Computed values

inward H diffusion at the FM Ni(100) surface, 1.8 H/nm², most stable subsurface site at depth ≤ 2.15 Å → most stable site at depth 2.15–4.3 Å, no tunneling correction
functional: RPBE + harmonic transition-state theory on rescaled rev-vdW-DF2 geometries and vibrations
remark: the same calculation in rev-vdW-DF2 missed its lab check
log10 k (k in s⁻¹) at 200 °C: 8.9
log10 k (k in s⁻¹) at 300 °C: 9.6
log10 k (k in s⁻¹) at 400 °C: 10.1

H out-diffusion at the Si/Ti-terminated (131) face of C54-type TiSi2, axes a < b < c, 1.4 H atoms/nm², from its most stable site up to 2.15 Å deep to that on the surface, no tunneling
functional: RPBE + harmonic transition-state theory on rescaled rev-vdW-DF2 geometries and vibrations
remark: not checked against measurements
log10 k (k in s⁻¹) at 200 °C: 11.7
log10 k (k in s⁻¹) at 300 °C: 12.0
log10 k (k in s⁻¹) at 400 °C: 12.2

diffusion of subsurface F toward the Si-terminated ZrSi2(021) surface, axes c < a < b, the most weakly bound atom of an adsorbed layer of 9.8 F atoms/nm² (6 per cell), with the others left on the surface, from its most stable site up to 2.58 Å deep to that on the surface
functional: BEEF-vdW + harmonic transition-state theory on rescaled rev-vdW-DF2 geometries and vibrations
remark: not checked against measurements; metastable, as a structure with a displaced host atom lies lower; a whole plane shifted sideways, so it may depend on the slab's size; a lower minimum on the inner side makes the barrier from there higher; the saddle leads to a state with another adatom moved
log10 k (k in s⁻¹) at 200 °C: -0.1
log10 k (k in s⁻¹) at 300 °C: 2.2
log10 k (k in s⁻¹) at 400 °C: 3.7

GeS2 glass, reaction Ge-S + HCl → Ge-Cl + H-S of one molecule with one Ge-S bond, single typical site: bond length 2.21 Å, Ge under attack with 4 S neighbors, departing S with 2 Ge neighbors and a bond angle of 98°
functional: transition-state theory on r2SCAN+rVV10
remark: not checked against measurements; a learned potential made the glass; may be several orders of magnitude too high; leaves out any barrier to the bond's final parting; no tunnelling or back reaction
log10(k/s⁻¹) at 25 °C, with the molecule already next to the bond: -1.8
log10 of the rate in s⁻¹, normalized per bond, at the equilibrium gas loading for 1 bar and 25 °C: -13.4

F diffusion toward the bulk at the Al-terminated RuAl(100) surface, 7 F adatoms per cell (9.8 per nm²), the least tightly bound one going from its lowest-energy adsorbed state to its lowest-energy absorbed state up to 2.15 Å deep, the rest staying on the surface
functional: RPBE + harmonic transition-state theory on rescaled rev-vdW-DF2 geometries and vibrations
remark: not checked against measurements; rough, as the saddle is mainly a motion of other atoms; the saddle leads to a state with another adatom moved
log10 k (k in s⁻¹) at 200 °C: -15.9
log10 k (k in s⁻¹) at 300 °C: -10.9
log10 k (k in s⁻¹) at 400 °C: -7.4

inward diffusion of O at the Co/Si-terminated CoSi2(110) surface, the most weakly bound atom of an adsorbed layer of 4.9 O atoms/nm² (4 per cell), with the others left on the surface, from its most stable site on the surface to that up to 2.15 Å deep
functional: BEEF-vdW + harmonic transition-state theory on rescaled rev-vdW-DF2 geometries and vibrations
remark: not checked against measurements
log10 k (k in s⁻¹) at 200 °C: -18.3
log10 k (k in s⁻¹) at 300 °C: -12.9
log10 k (k in s⁻¹) at 400 °C: -9.0

out-diffusion of fluorine at the stepped (321) surface of molybdenum, F coverage 10.8 atoms/nm² (6 per cell), most weakly bound atom moving from its most stable subsurface site (depth ≤ 2.15 Å) to its most stable surface site, the rest staying adsorbed
functional: BEEF-vdW + harmonic transition-state theory on rescaled rev-vdW-DF2 geometries and vibrations
remark: not checked against measurements; a lower route may have been missed
log10 k (k in s⁻¹) at 200 °C: 9.8
log10 k (k in s⁻¹) at 300 °C: 10.3
log10 k (k in s⁻¹) at 400 °C: 10.7

amorphous GeSe2, reaction Ge-Se + NH3 → Ge-NH2 + H-Se of one molecule with one Ge-Se bond, at one 2.35 Å bond picked as typical, with the attacked Ge bonded to 4 Se, and the leaving Se to 2 Ge at an angle of 107° to the bond
functional: transition-state theory on r2SCAN+rVV10
remark: not checked against measurements; a learned potential made the glass; may be several orders of magnitude too high; the highest of 2 saddles; no tunnelling or back reaction
log10(k/s⁻¹) at 25 °C, with the molecule already next to the bond: -7.4
log10 of the rate in s⁻¹, normalized per bond, at the equilibrium gas loading for 1 bar and 25 °C: -13.7

outward migration of nitrogen at Ru(10-10), N coverage 10.1 atoms/nm² (7 per cell), most weakly bound atom moving from its most stable subsurface site (depth ≤ 2.15 Å) to its most stable surface site, the rest staying adsorbed
functional: BEEF-vdW + harmonic transition-state theory on rescaled rev-vdW-DF2 geometries and vibrations
remark: not checked against measurements; metastable, as a structure with another adatom moved lies lower; the saddle leads to a state with another adatom moved
log10 k (k in s⁻¹) at 200 °C: 9.8
log10 k (k in s⁻¹) at 300 °C: 10.4
log10 k (k in s⁻¹) at 400 °C: 10.8

inward diffusion of F at the Al/Rh-terminated RhAl(110) surface, the most weakly bound atom of an adsorbed layer of 10.6 F atoms/nm² (8 per cell), with the others left on the surface, from its most stable site on the surface to that 2.15 to 4.3 Å deep
functional: r2SCAN+rVV10 + harmonic transition-state theory on rescaled rev-vdW-DF2 geometries and vibrations
remark: not checked against measurements; the layer reconstructs the surface, and other reconstructions may be lower; metastable, as a structure with another adatom moved lies lower
log10 k (k in s⁻¹) at 200 °C: -37.2
log10 k (k in s⁻¹) at 300 °C: -28.6
log10 k (k in s⁻¹) at 400 °C: -22.5

inward diffusion of oxygen at the Al-terminated (110) face of γ-TiAl, indices of the four-atom cell, the most weakly bound atom of an adsorbed layer of 10.2 O atoms/nm² (7 per cell), with the others left on the surface, from its most stable site on the surface to that up to 2.15 Å deep
functional: r2SCAN+rVV10 + harmonic transition-state theory on rescaled rev-vdW-DF2 geometries and vibrations
remark: not checked against measurements; the slab may have a lower magnetic state; the saddle leads to a state with another adatom moved
log10 k (k in s⁻¹) at 200 °C: 2.1
log10 k (k in s⁻¹) at 300 °C: 4.0
log10 k (k in s⁻¹) at 400 °C: 5.4

outward diffusion of S at the Ta(110) surface, 1.6 S atoms/nm², from its most stable site 2.15 to 4.3 Å deep to that up to 2.15 Å deep
functional: BEEF-vdW + harmonic transition-state theory on rescaled rev-vdW-DF2 geometries and vibrations
remark: not checked against measurements; the saddle leads to a state with a displaced host atom
log10 k (k in s⁻¹) at 200 °C: -3.7
log10 k (k in s⁻¹) at 300 °C: -0.8
log10 k (k in s⁻¹) at 400 °C: 1.3

inward transport of boron atoms at the (100)-oriented tungsten surface, θ_B = 1.2 atoms/nm², lowest surface minimum → lowest subsurface minimum ≤ 2.15 Å deep
functional: rev-vdW-DF2 + harmonic transition-state theory
remark: not checked against measurements; the saddle leads to a state with a displaced host atom
log10 k (k in s⁻¹) at 200 °C: -12.6
log10 k (k in s⁻¹) at 300 °C: -8.1
log10 k (k in s⁻¹) at 400 °C: -4.9

amorphous Hf2Si2O5N2, reaction Si-N + HBr → Si-Br + H-N of one molecule with one Si-N bond, at one 1.75 Å bond picked for a low transition state and as typical, with the attacked Si bonded to 2 O and 2 N, and the leaving N to 3 Si at angles of 110° and 120° to the bond
functional: transition-state theory on r2SCAN+rVV10
remark: not checked against measurements; a learned potential made the glass; other bonds change too; the search is unsure in glasses with a metal; includes the molecule's move from another atom, where it may react more easily; the attacked bond doesn't fully break; a higher saddle may lie on the way; no tunnelling or back reaction
log10(k/s⁻¹) at 400 °C, with the molecule already next to the bond: 10.3
log10(k/s⁻¹) at 900 °C, with the molecule already next to the bond: 11.4

inward transport of hydrogen atoms at the (0001)-oriented titanium surface, 1.9 H/nm², most stable subsurface site at depth ≤ 2.15 Å → most stable site at depth 2.15–4.3 Å, no tunneling correction
functional: RPBE + harmonic transition-state theory on rescaled rev-vdW-DF2 geometries and vibrations
remark: the same calculation in rev-vdW-DF2 missed its lab check; magnetic, but relaxed without spin
log10 k (k in s⁻¹) at 200 °C: 8.0
log10 k (k in s⁻¹) at 300 °C: 8.9
log10 k (k in s⁻¹) at 400 °C: 9.6

WO3 glass, reaction W-O + HCl → W-Cl + H-O of one molecule with one W-O bond, representative 1.69 Å W–O bond, attacked W with 5 O neighbours, leaving O with 1 W neighbours
functional: transition-state theory on r2SCAN+rVV10
remark: not checked against measurements; a learned potential made the glass; its cells are open ones, with large voids; the search is unsure in glasses with a metal; the attacked bond doesn't fully break; no tunnelling or back reaction
log10(k/s⁻¹) at 400 °C, with the molecule already next to the bond: 9.0
log10 of the rate in s⁻¹, normalized per bond, at the equilibrium gas loading for 1 bar and 400 °C: 1.4
log10(k/s⁻¹) at 900 °C, with the molecule already next to the bond: 10.4
log10 of the rate in s⁻¹, normalized per bond, at the equilibrium gas loading for 1 bar and 900 °C: 3.2